sulfur impurity at the CSL Σ3 (111)[1-10] symmetric tilt boundary in face-centred cubic iridium, substituting for Ir 0.4 Å from the boundary plane, one solute atom per 0.77 nm² by r²SCAN (remark: this method missed its lab check) -> E_seg vs. substitutional solute in bulk Ir (E_seg < 0: segregation favored) -0.21 eV